Calculated properties

## delafossite AgAlO2 (R-3m), (10-10) surface, 5.8 Å film
r²SCAN results
mean NN distance: 1.888 angstrom
height difference between the highest and lowest nuclei in the film: 5.050 angstrom
shortest interatomic contact: 1.791 angstrom

## ordered GeS0.5Se0.5 (#26), nanosheet, 3-layer stack
rev-vdW-DF2 results
mean NN distance: 2.485 angstrom
out-of-plane distance between the outermost atoms: 13.40 angstrom
mean interlayer distance: 5.387 angstrom

## MgCdO2 (Pmmn), (010) surface, 9.0 Å film
HSE06 results
mean NN distance: 2.166 angstrom
height difference between the highest and lowest nuclei in the film: 6.872 angstrom
shortest interatomic contact: 2.100 angstrom

## SnPo (#216), (110) facet, slab thickness = 10.2 Å
r²SCAN results
mean NN distance: 3.057 angstrom
height difference between the highest and lowest nuclei in the film: 6.960 angstrom
shortest interatomic contact: 3.038 angstrom

## Ca2HgBr6 (#12), nanosheet, layer count 1
r2SCAN+D3(BJ) results
mean NN distance: 2.865 angstrom
out-of-plane distance between the outermost atoms: 3.250 angstrom
unit cell dimension a: 4.164 angstrom
unit-cell parameter b: 21.48 angstrom

## AcSCl (F-43m), (110) surface, 22.1 Å film
HSE06 results
mean NN distance: 2.990 angstrom
height difference between the highest and lowest nuclei in the film: 20.48 angstrom
shortest interatomic contact: 2.858 angstrom

## Nb4InC2Bi (P-6m2), (11-20) surface, 4.9 Å film
r²SCAN results
mean NN distance: 2.322 angstrom
height difference between the highest and lowest nuclei in the film: 4.354 angstrom
shortest interatomic contact: 2.063 angstrom

## TaPd6Cu5 (#65), (010) facet, slab thickness = 5.9 Å
r²SCAN results
mean NN distance: 2.592 angstrom
height difference between the highest and lowest nuclei in the film: 3.929 angstrom
shortest interatomic contact: 2.560 angstrom

## In2Ga3As3Sb2 (#8), (010) facet, slab thickness = 6.4 Å
r²SCAN results
mean NN distance: 2.529 angstrom
height difference between the highest and lowest nuclei in the film: 5.075 angstrom
shortest interatomic contact: 2.426 angstrom

## In5N2P2Sb (I-4m2), (100) surface, 7.8 Å film
GGA-PBEsol results
mean NN distance: 2.321 angstrom
height difference between the highest and lowest nuclei in the film: 7.256 angstrom
shortest interatomic contact: 2.107 angstrom

## Sn2Ge2S3Se5 (#6), nanosheet, 2-layer stack
HSE06+D3 results
mean NN distance: 2.499 angstrom
out-of-plane distance between the outermost atoms: 9.349 angstrom
mean interlayer distance: 6.282 angstrom

## V3Mo, (100) film, about 9 Å thick ({100} on the underlying cubic axes), with Cr for the outermost V
GGA-PBEsol results
mean NN distance: 2.503 angstrom
out-of-plane distance between the outermost atoms: 7.243 angstrom
nearest-neighbour distance from a substitution site to the rest of the slab: 2.464 angstrom